First-principles data

crystal  space group  system  functional  lowest ω_opt(Γ) (< 0 if imaginary) [cm^-1]
Ga3PAs2  Imm2  -0.75% uniaxial strain along [001]  PET-OMAD-S (machine-learned potential)  70.49